rhombohedral BiAlO3 (R3c), -2% biaxial strain parallel to (0001) / DFT (PBEsol) / mean electron effective mass: 0.38 m_e
ordered Mg0.125Hg0.25Zn0.625Te (P3m1) / DFT (PBE) (remark: doubtful: the gap is so narrow that the bands may be inverted) / mean electron effective mass: 0.04 m_e
In4AlP5 (Imm2), at 8 GPa / AM05 / mean electron effective mass: 0.12 m_e
Gd2S3-type scandium sesquioxide / DFT (PBE) / mean electron effective mass: 0.94 m_e
Li2InAlTe4 (I-4) / DFT (PBE) / mean electron effective mass: 0.21 m_e
ordered Rb0.5Cs0.5Au3S2 (Cm) / DFT (PBEsol) / mean electron effective mass: 0.37 m_e
ordered Mo0.25W0.75S2, 2D sheet / DFT (PBEsol) / mean electron effective mass: 0.39 m_e
Pb2SnTiO6 (P4/mmm) / PBE+rVV10L+U / mean electron effective mass: 0.30 m_e
YSc5In2N8 (R3m), +3% uniaxial strain along [11-20] / r2SCAN meta-GGA (remark: doubtful) / mean electron effective mass: 0.56 m_e
ordered Al0.5Ga0.5P0.5As0.5 (Pmc21) / PBE+D3(BJ) / mean electron effective mass: 0.23 m_e
LiZn2InSe4 (I-42m), pressurized to 0.5 GPa / DFT (PBE) / mean electron effective mass: 0.15 m_e
ordered ZnSe0.5Te0.5 (P3m1) / r2SCAN+rVV10 / mean electron effective mass: 0.13 m_e
cristobalite-type boron orthophosphate (I-4), -0.8% biaxial strain parallel to (001) / mBJ / mean electron effective mass: 0.68 m_e
Li2CdSiSe4 (I-4) / PBEsol+D3(BJ) / mean electron effective mass: 0.26 m_e
ordered Sr0.5Ca0.5SnO3 (P4/mmm) / PBE+U / mean electron effective mass: 0.19 m_e
W2Se3Te (P3m1), +2% biaxial strain in the (0001) plane / PBE+D3(BJ) / mean electron effective mass: 0.47 m_e